First-principles data

r²SCAN+rVV10 gives Tl₂Sn₃I₈ (C2/m, No. 12) an EFG Vzz (Tl) of -5.95 ×10²¹ V/m² and an asymmetry parameter of the electric field gradient at Tl of 0.31. DFT (r2SCAN) gives Pd₇Bi (Fm3̄m, No. 225) an EFG Vzz (Bi) of 0.00 ×10²¹ V/m². DFT (r2SCAN) predicts that Ag₃Zn₄F₁₂ (Im3̄, No. 204) has an EFG Vzz (Ag) of -1.21 ×10²¹ V/m², an asymmetry parameter of the electric field gradient at Ag of 0.20, an EFG Vzz (Zn) of 0.78 ×10²¹ V/m², an asymmetry parameter of the electric field gradient at Zn of 0.00, an abs(CQ) for Zn of 2.30 MHz and a highest ν_NQR(Zn) of 0.690 MHz. r²SCAN+rVV10 predicts that Ag(O₂)F₂ (C2/m, No. 12) has an EFG Vzz (Ag) of -14.1 ×10²¹ V/m², an asymmetry parameter of the electric field gradient at Ag of 0.66, an EFG Vzz (O) of 14.3 ×10²¹ V/m², an asymmetry parameter of the electric field gradient at O of 0.02, an abs(CQ) for O of 8.82 MHz and a highest ν_NQR(O) of 2.65 MHz. DFT (r2SCAN) predicts that Hf₃Zr₂Pt₂ (C2/m, No. 12) has an EFG Vzz (Zr) of -4.67 ×10²¹ V/m², an asymmetry parameter of the electric field gradient at Zr of 0.58, an abs(CQ) for Zr of 19.9 MHz and a highest ν_NQR(Zr) of 5.63 MHz. r²SCAN+U+rVV10 predicts that PbInVCl6 (P312) has an EFG Vzz (Pb) of 10.2 ×10²¹ V/m², an asymmetry parameter of the electric field gradient at Pb of 0.00, an EFG Vzz (In) of -0.43 ×10²¹ V/m², an asymmetry parameter of the electric field gradient at In of 0.00, an abs(CQ) for In of 7.99 MHz and a highest ν_NQR(In) of 1.33 MHz. DFT (r2SCAN) predicts that Pd₂Au₈Zn (C2/m, No. 12) has an EFG Vzz (Pd) of -0.59 ×10²¹ V/m², an asymmetry parameter of the electric field gradient at Pd of 0.04, an abs(CQ) for Pd of 9.37 MHz, a highest ν_NQR(Pd) of 2.81 MHz, an EFG Vzz (Zn) of 0.34 ×10²¹ V/m² and an asymmetry parameter of the electric field gradient at Zn of 0.55. DFT (r2SCAN) predicts that PuSeF (P2₁/m, No. 11) has an EFG Vzz (Se) of -2.94 ×10²¹ V/m², an asymmetry parameter of the electric field gradient at Se of 0.96, an EFG Vzz (F) of -2.00 ×10²¹ V/m² and an asymmetry parameter of the electric field gradient at F of 0.13. DFT (r2SCAN) predicts that MgRh₃Al₂ (P4/mmm, No. 123) has an EFG Vzz (Mg) of 0.19 ×10²¹ V/m², an asymmetry parameter of the electric field gradient at Mg of 0.00, an abs(CQ) for Mg of 0.906 MHz, a highest ν_NQR(Mg) of 0.272 MHz, an EFG Vzz (Al) of -0.16 ×10²¹ V/m² and an asymmetry parameter of the electric field gradient at Al of 0.00. DFT (r2SCAN) gives La2Rh4Sb3Te (P-4m2) an EFG Vzz (La) of -2.13 ×10²¹ V/m², an asymmetry parameter of the electric field gradient at La of 0.35, an abs(CQ) for La of 10.6 MHz, a highest ν_NQR(La) of 2.25 MHz, an EFG Vzz (Te) of -12.8 ×10²¹ V/m² and an asymmetry parameter of the electric field gradient at Te of 0.00. DFT (r2SCAN) predicts that CsPbScF6 (P312) has an EFG Vzz (Cs) of -2.13 ×10²¹ V/m², an asymmetry parameter of the electric field gradient at Cs of 0.00, an abs(CQ) for Cs of 0.177 MHz, a highest ν_NQR(Cs) of 0.038 MHz, an EFG Vzz (Pb) of 14.9 ×10²¹ V/m² and an asymmetry parameter of the electric field gradient at Pb of 0.00. DFT (r2SCAN) gives Mg₄CuAg₂ (R3̄m, No. 166) an EFG Vzz (Cu) of 0.29 ×10²¹ V/m², an asymmetry parameter of the electric field gradient at Cu of 0.00, an abs(CQ) for Cu of 1.55 MHz and a highest ν_NQR(Cu) of 0.773 MHz. r²SCAN+rVV10 gives CsK₂ScI₆ (R3, No. 146) an EFG Vzz (Cs) of 3.00 ×10²¹ V/m², an asymmetry parameter of the electric field gradient at Cs of 0.00, an abs(CQ) for Cs of 0.249 MHz, a highest ν_NQR(Cs) of 0.053 MHz, an EFG Vzz (Sc) of -0.189 ×10²¹ V/m² and an asymmetry parameter of the electric field gradient at Sc of 0.00. r²SCAN+rVV10 gives C₁₀H₉NO₃S (P1̄, No. 2) an EFG Vzz (N) of -9.50 ×10²¹ V/m², an asymmetry parameter of the electric field gradient at N of 0.18, an abs(CQ) for N of 4.69 MHz, a highest ν_NQR(N) of 3.73 MHz, an EFG Vzz (S) of 5.61 ×10²¹ V/m² and an asymmetry parameter of the electric field gradient at S of 0.24. DFT (r2SCAN) predicts that Mg2Au6Sn (C2/m) has an EFG Vzz (Mg) of 0.29 ×10²¹ V/m², an asymmetry parameter of the electric field gradient at Mg of 0.81, an abs(CQ) for Mg of 1.39 MHz, a highest ν_NQR(Mg) of 0.380 MHz, an EFG Vzz (Sn) of 6.76 ×10²¹ V/m² and an asymmetry parameter of the electric field gradient at Sn of 0.64. DFT (r2SCAN) predicts that LaHg₂ (P6/mmm, No. 191) has an EFG Vzz (La) of 6.51 ×10²¹ V/m², an asymmetry parameter of the electric field gradient at La of 0.00, an abs(CQ) for La of 32.4 MHz and a highest ν_NQR(La) of 6.94 MHz.